At the HSE06@PBE level, SiGe5N8 in No. 6 ((001) plane strained biaxially by +1.5%) shows a calculated smallest direct gap of 3.947 eV.
According to DFT (PBE), SnCdO3 in No. 12 ((010) plane strained biaxially by -3%) has an energy relative to the unstrained cell of 16.13 meV/atom and a mean in-plane stress, positive in tension of -5.697 GPa.
In the lab, MgF2 (rutile, P42/mnm) shows a formation enthalpy of -1124 kJ/mol. According to DFT (PBEsol), fluorite-type MgF2 in Fm-3m has a formation energy of -3.4 eV per atom.
At the DFT (PBEsol) level, Y3Na3Se5S in No. 8 shows a static dielectric constant of 14.
At the vdW-DF-cx level, hexagonal ZnSe (+3% (0001) biaxial strain, out-of-plane dimension fixed) shows a lowest optical phonon at the zone centre (negative if imaginary) of 43.55 cm⁻¹.
At the rev-vdW-DF2 level, Sn4S2SeTe in No. 6 shows a volume of 28 Å³ per atom.
According to r2SCAN meta-GGA, BaB2ZrO6 in No. 148 has a formation energy of -3.2 eV per atom.
At the DFT (PBE) level, Hf2CN in No. 5 ((001) plane strained biaxially by +1.5%) shows a density of states within about 0.4 eV of the Fermi level of 0.236 states/eV per atom, an energy relative to the unstrained cell of 8.686 meV/atom and a mean in-plane stress, positive in tension of 7.737 GPa.